Calculated properties

Calculations on interstitial C at the coincidence interface of Si-terminated CoSi2(111) with β-Si3N4(0001) (Γ = 1/0.49 atoms/nm², 4:1 interface supercell, twisted by 0°, Si3N4 lattice strained -1.2% and -1.2%) with r2SCAN (remark: this method missed its lab check; an idealized interface, with no sites tried inside the Si3N4; it's nearly two separate defects in one place; depends on the coverage, as the cell is narrow; the fracture surfaces are metastable; holds only for this coverage, as the guest rebuilds the face; includes a transfer of charge that parted faces wouldn't have) yield a Rice-Wang ΔW_sep per solute, solute retained on the cleaved Si3N4 surface (< 0 embrittling) of -1.00 eV and a change in work of separation per unit area, solute on the Si3N4 fracture surface of -0.33 J m⁻².

With RPBE, we obtain for Ru at the coincidence interface of Ir(111) with N-terminated TiN(111) (one solute atom per 1.02 nm², matched at 16:13 surface cells, rotated by 13.9°, TiN strained by 0.8% and 0.8%) (remark: the same calculation in r2SCAN missed its lab check; an idealized interface, with no sites tried inside the TiN) a Rice-Wang strengthening energy per solute atom (positive = strengthening, negative = embrittling), solute remaining on the Ir surface of -1.14 eV.

Calculations on Mo Σ5 (001) twist GB (bcc) with Pd (solute coverage of one atom per 0.99 nm²) with PBEsol (remark: only its sign in r2SCAN was checked against measurements) yield a ΔW_sep per solute atom (Rice-Wang), solute at the most stable site of either fracture surface, negative for embrittlement of -0.97 eV.

Calculations on Mg substituting for Al at the Σ3 (111)[1-10] symmetric tilt grain boundary in CsCl-type IrAl (one solute atom per 0.62 nm²) with PBEsol (remark: not checked against measurements; the fracture surfaces are metastable) yield a ΔW_sep per solute atom (Rice-Wang), solute at the most stable site of either fracture surface, negative for embrittlement of 0.10 eV.

Calculations on Pd segregant at the Ta-terminated Mo(110)/WC-type TaN(0001) coincidence interface (Γ = 1/1.05 atoms/nm², 15:14 interface supercell, twisted by 0.4°, TaN lattice strained 1.4% and -0.7%) with RPBE (remark: the same calculation in r2SCAN missed its lab check; an idealized interface, with no sites tried inside the TaN) yield a Rice-Wang ΔW_sep per solute, solute retained on the cleaved TaN surface (< 0 embrittling) of -1.46 eV.

With PBEsol, we obtain for Br segregated at the Σ3 (111)[1-10] symmetric tilt grain boundary in fcc Cu (solute coverage of one atom per 0.66 nm²) (remark: only its sign in r2SCAN was checked against measurements) a Rice-Wang ΔW_sep per solute, no solute migration to a better surface site after cleavage (< 0 embrittling) of -3.07 eV.

Calculations on B at the Cu(111)‖3C-SiC(111) coincidence interface, SiC being Si-terminated (Γ = 1/0.72 atoms/nm², 13:9 interface supercell, twisted by 13.9°, SiC lattice strained -1.4% and -1.4%) with RPBE (remark: the same calculation in r2SCAN missed its lab check; an idealized interface, with no sites tried inside the SiC; the conductor would break within itself first; includes a transfer of charge that parted faces wouldn't have) yield a Rice-Wang ΔW_sep per solute, solute retained on the cleaved SiC surface (< 0 embrittling) of -1.28 eV.

Calculations on In at the Σ5 (310)[001] symmetric tilt grain boundary in fcc Ir (one solute atom per 0.94 nm²) with RPBE (remark: only its sign in r2SCAN was checked against measurements) yield a ΔW_sep per solute atom (Rice-Wang), solute at the most stable site of either fracture surface, negative for embrittlement of -1.45 eV.

With RPBE, we obtain for Y at the coincidence interface of Mo(110) with TiN(001) (one solute atom per 0.84 nm², matched at 12:10 surface cells, rotated by 26.2°, TiN strained by -1.9% and -4.1%) (remark: the same calculation in r2SCAN missed its lab check; an idealized interface, with no sites tried inside the TiN; the fracture surfaces are metastable) a Rice-Wang strengthening energy per solute atom (positive = strengthening, negative = embrittling), solute remaining on the Mo surface of -1.49 eV.

Calculations on Pt at the Ru(0001)/bcc Ta(110) coincidence interface (one impurity atom per 0.76 nm², near-coincidence match of 6:5 surface cells, in-plane rotation 19.5°, misfit accommodated by straining the tantalum 0.2% and -1.8%) with RPBE (remark: the same calculation in r2SCAN missed its lab check; an idealized interface, with no sites tried inside the Ta; the conductor would break within itself first) yield a Rice-Wang strengthening energy per solute atom (positive = strengthening, negative = embrittling), solute remaining on the Ta surface of -1.18 eV.

With RPBE, we obtain for interstitial O at the (211) twin boundary in C11b WSi2 (one solute atom per 0.85 nm²) (remark: not checked against measurements) a Rice-Wang ΔW_sep per solute, no solute migration to a better surface site after cleavage (< 0 embrittling) of -2.54 eV.

Calculations on substitutional W on the Al sublattice at the Σ9 (221)/[1-10] STGB in CsCl-type NiAl (solute coverage of one atom per 0.74 nm²) with RPBE (remark: not checked against measurements; the cut leaves faces that lie above the crystal's plain ones) yield a ΔW_sep per solute atom (Rice-Wang), solute at the most stable site of either fracture surface, negative for embrittlement of 0.12 eV.

With r2SCAN, we obtain for B substituting for Si at the tetragonal MoSi2(110)/N-terminated TiN(111) coincidence interface (Γ = 1/0.71 atoms/nm², 4:9 interface supercell, twisted by 0.1°, TiN lattice strained 0.9% and 0.6%) (remark: this method missed its lab check; an idealized interface, with no sites tried inside the TiN; the fracture surfaces are metastable) a Rice-Wang ΔW_sep per solute, solute retained on the cleaved TiN surface (< 0 embrittling) of -1.16 eV and a change in work of separation per unit area, solute on the TiN fracture surface of -0.26 J m⁻².

Calculations on Cu substituting for Si at the coincidence interface of Si-terminated NiSi2(111) with Ti-terminated TiN(111) (one solute atom per 0.88 nm², matched at 7:12 surface cells, rotated by 10.9°, TiN strained by -2.8% and -2.8%) with PBEsol (remark: the same calculation in r2SCAN missed its lab check; an idealized interface, with no sites tried inside the TiN; the conductor would break within itself first) yield a Rice-Wang ΔW_sep per solute, solute retained on the cleaved NiSi2 surface (< 0 embrittling) of 0.02 eV.

Calculations on Cr at the coincidence interface of Mo(110) with β-Si3N4(0001) (one solute atom per 1.05 nm², matched at 15:2 surface cells, rotated by 19.5°, Si3N4 strained by 3.6% and 1.5%) with r2SCAN (remark: this method missed its lab check; an idealized interface, with no sites tried inside the Si3N4; the fracture surfaces are metastable; the parted face has a broken bond, near which the guest sits; includes a transfer of charge that parted faces wouldn't have) yield a Rice-Wang ΔW_sep per solute, solute retained on the cleaved Si3N4 surface (< 0 embrittling) of -1.87 eV and a change in work of separation per unit area, solute on the Si3N4 fracture surface of -0.28 J m⁻².

Calculations on Cl at the [1-210](20-21) STGB in hcp Ru (tilt axis [1-210], boundary plane (20-21)) (solute coverage of one atom per 0.72 nm²) with r2SCAN (remark: only its sign was checked against measurements; the host has moments that may be an artifact) yield a Rice-Wang ΔW_sep per solute, no solute migration to a better surface site after cleavage (< 0 embrittling) of -4.08 eV and a ΔW_sep (solute at its as-cleaved surface site) of -0.91 J m⁻².

With rev-vdW-DF2, we obtain for interfacial Ti in the Cu(111)/two-layer graphene coincidence supercell (one solute atom per 0.66 nm², matched at 12:13 surface cells, rotated by 16.1°, graphene strained by -1.5% and -1.5%) (remark: the same calculation in r2SCAN missed its lab check; an idealized interface, with no sites tried inside the graphene) a Rice-Wang strengthening energy per solute atom (positive = strengthening, negative = embrittling), solute remaining on the Cu surface of -0.06 eV.

With RPBE, we obtain for substitutional Sn on Ti sites at the (131) twin boundary of C54-TiSi2 (areal solute density 1/0.73 nm⁻², indices referred to a cell with a < b < c) (remark: not checked against measurements; may depend strongly on the coverage) a ΔW_sep per solute atom (Rice-Wang), solute at the most stable site of either fracture surface, negative for embrittlement of -2.91 eV.

With PBEsol, we obtain for Mo at the coincidence interface of Cu(111) with N-terminated TiN(111) (one solute atom per 0.66 nm², matched at 4:3 surface cells, rotated by 30°, TiN strained by -2.4% and -2.4%) (remark: the same calculation in r2SCAN missed its lab check; an idealized interface, with no sites tried inside the TiN; the two sides sheared, so it depends on the coverage) a Rice-Wang strengthening energy per solute atom (positive = strengthening, negative = embrittling), solute remaining on the Cu surface of 1.93 eV.

With r2SCAN, we obtain for copper substituted for molybdenum at the (114)[1-10] symmetrical tilt grain boundary in C11b-structured MoSi2 (solute coverage of one atom per 0.81 nm²) (remark: not checked against measurements; the host has moments that may be an artifact; the fracture surfaces are metastable) a ΔW_sep per solute atom (Rice-Wang), solute at the most stable site of either fracture surface, negative for embrittlement of -1.59 eV, a ΔW_sep per unit area with the solute on its preferred fracture surface, at the most stable site of -0.31 J m⁻² and a FS segregation energy of the solute from a substitutional site in bulk MoSi2, minimum-energy site on either fracture surface (negative = bound) of -3.47 eV.

Calculations on Y at the Cu(111)/bcc Ta(110) coincidence interface (one impurity atom per 0.78 nm², near-coincidence match of 14:10 surface cells, in-plane rotation 10.2°, misfit accommodated by straining the tantalum 3.1% and -2.7%) with RPBE (remark: the same calculation in r2SCAN missed its lab check; an idealized interface, with no sites tried inside the Ta; the conductor would break within itself first) yield a Rice-Wang strengthening energy per solute atom (positive = strengthening, negative = embrittling), solute remaining on the Ta surface of -0.13 eV.